DFT results

Formula	Symmetry	System	Functional	Remark	Result
HfO2	Pca21	vacancy of Hf, net spin 0 μB at charge 0 and 1 μB at charge -1	HISS	the same atoms are lower as another defect; a lower electronic state was found; such values missed their lab check	vertical emission energy for radiative capture of an electron by the defect in charge state 0 0.25 eV; vertical photoionisation energy for hole release from charge state 0 6.72 eV
α-quartz SiO2	P3221	Os substituting for Si (OsSi), net spin 0 μB at charge 0 and 1 μB at charge -1, in a metastable form at charge -1	DD-r2SCAN	the spin is unsure; a lower electronic state was found; such values missed their lab check	vertical emission energy for radiative capture of an electron by the defect in charge state 0 2.01 eV; vertical photoionisation energy for electron release from charge state -1 6.15 eV; vertical emission energy for radiative hole capture at charge state -1 4.43 eV; vertical photoionisation energy for hole release from charge state 0 8.57 eV